formula & system & theory & remark & result \\
\hline
Se substituting for Cu at the Σ5 (310)[001] symmetric tilt grain boundary in fcc Cu & one Se atom per 0.20 nm² of boundary, pulled along its normal at 0 K with the lateral lattice held, 40-site bicrystal 3.6 Å across at its narrowest with boundaries 12 Å apart, strain counted from the clean bicrystal's length, tension positive & RPBE & not fully relaxed & tensile stress at 12.75% strain 5.8 GPa; tensile stress at 13.5% strain 5.2 GPa; tensile stress at 15% strain 3.2 GPa \\
Re substituting for Mo at the Σ5 (310)[001] symmetric tilt grain boundary in bcc Mo & GB coverage of one Re atom per 0.31 nm², uniaxial strain along the GB normal at 0 K with no lateral strain, 52-site bicrystal supercell, shortest dimension 5.2 Å, 13 Å between GBs, zero strain at the solute-free bicrystal length, positive in tension & DFT (r2SCAN) & - & tensile stress at 12% strain 27.0 GPa \\
Σ3 (111)[1-10] symmetric tilt grain boundary in bcc W & extension normal to the interface at 0 K, in-plane cell vectors frozen, 30-site bicrystal, minimum width 4.5 Å, interfaces 14 Å apart, 520 eV kinetic energy cutoff, strain relative to the solute-free bicrystal length, tensile stress positive & DFT-PBEsol & not fully relaxed & tensile stress at 24% strain 30.3 GPa \\